Calculations on a surface Ir atom (bonded to 9 Ir, and to Si of the adsorbate; 1.2 Å below the adsorbate-free surface's top heavy atom) beside reacted SiH2I2 (split into HISi (on Ir and O), OH (with O from the slab, with no bond to the surface) and I (on Ir)) on (2×2) phase of fcc-site O on Ir(111) at 1/4 ML coverage (at a coverage of 0.98/nm²) with RPBE ΔSCF on r2SCAN+rVV10 geometries (remark: its lab check passed, but had no case like this; other products may be lower) yield a core-level Ir 4f7/2 binding energy (from the Fermi level, calibrated to one measured line) of 60.65 eV and a core-level Ir 4f7/2 binding-energy shift (relative to the substrate's own line) of -0.16 eV.